r2SCAN+rVV10 gives FrNa2PS4 (I-42m, tetragonal) an in-plane (ab) hole effective mass of 1.6 m0 and an effective hole mass along the crystallographic c axis of 2.5 m0.